Simulation summary

According to r2SCAN meta-GGA, Ti3B4N (space group #166) has a heat of formation of -1.27 eV per atom. At the r2SCAN meta-GGA level, KAgSnS3 (space group #7) shows a heat of formation of -0.69 eV per atom. At the r2SCAN meta-GGA level, CaAl2C2 (space group P-3m1) shows a heat of formation of -0.36 eV per atom. According to r2SCAN meta-GGA, Cu3Si2 (space group R-3m) has a heat of formation of 0.12 eV per atom. At the r²SCAN+rVV10 level, BaSn3S4 (space group #146) shows a heat of formation of -1.00 eV per atom. At the r2SCAN meta-GGA level, GdBO3 (space group #15) shows a heat of formation of -3.31 eV per atom. According to r2SCAN meta-GGA, Sc3HfN4 (space group P63/mmc) has a heat of formation of -2.11 eV per atom. According to r2SCAN meta-GGA, ScOs2Sb (space group #225) has a heat of formation of -0.21 eV per atom. In experiments on BeF2 (phase not stated), the formation enthalpy is -1027 kJ/mol (298 K). At the r²SCAN+rVV10 level, BeF2 (space group #137) shows a heat of formation of -3.44 eV per atom. At the r²SCAN+U level, Cu4Pt3O8 (space group R-3m) shows a heat of formation of -0.57 eV per atom. According to r2SCAN meta-GGA, Ca2Hg2ZrTi3O12 (space group P21/c) has a heat of formation of -2.81 eV per atom. According to r2SCAN meta-GGA, Be3Si2O7 (space group #155) has a heat of formation of -2.87 eV per atom.